First-principles data

With DFT-r2SCAN, we obtain for W4Al (I4/m, No. 87) an elastic stiffness constant C33 of 434.7 GPa, an elastic stiffness constant C44 of 163.6 GPa, a Poisson's ratio νH in the Hill approximation of 0.283, a longitudinal sound velocity vl (polycrystalline) of 5.271 km s⁻¹, a transverse sound velocity vt of the polycrystalline aggregate of 2.902 km s⁻¹ and a Debye temperature (elastic) of 384.9 K.